First-principles data

At the DD-PBE0 on HSE06 geometries level, vanadium substituting for zirconium in monoclinic ZrO₂ in P2₁/c, No. 14 (charge +2, spin 1/2, about C1 symmetry, nucleus: Zr with 7 O at 2.01 to 2.32 Å, 2.15 Å from the atom with the most spin) (remark: not checked against measurements; a lower, rearranged state exists) shows a CQ(⁹¹Zr) of -25.9 MHz.